Simulation summary

[r2SCAN+rVV10] polar orthorhombic Hf0.75Zr0.25O2 (space group 29) with cation-site Mg at 6.25% and compensating O vacancies on 3.12% of the O sublattice, fully relaxed Hf23Zr7Mg2O62 supercell, one special quasi-random structure: mean Bader charge of Mg = 1.77 e, mean Bader charge of Hf = 2.73 e, mean Bader charge of Zr = 2.68 e, mean Bader charge of O = -1.37 e
[r2SCAN+rVV10] polar orthorhombic (Pca21) ZrO2 with Mg on 6.25% of the cation sites and Mo on 6.25% of the cation sites, fully relaxed Zr28Mg2Mo2O64 supercell, one special quasi-random structure: mean Bader charge of Mg = 1.77 e, mean Bader charge of Zr = 2.69 e, mean Bader charge of Mo = 2.85 e, mean Bader charge of O = -1.32 e
[r2SCAN+rVV10] Pca2_1 HfO2:Mg with 3.12% Mg on the cation sublattice and 1.56% compensating plus 3.12% uncompensated V_O on the O sublattice, fully relaxed Hf31MgO61 supercell, one special quasi-random structure: mean Bader charge of Mg = 1.77 e, mean Bader charge of Hf = 2.65 e, mean Bader charge of O = -1.37 e
[r2SCAN+rVV10] Mg-Mo co-doped Pbcn HfO2 (6.25 cat.% Mg, 6.25 cat.% Mo), fully relaxed Hf28Mg2Mo2O64 supercell, one special quasi-random structure: mean Bader charge of Mg = 1.77 e, mean Bader charge of Hf = 2.73 e, mean Bader charge of Mo = 2.90 e, mean Bader charge of O = -1.34 e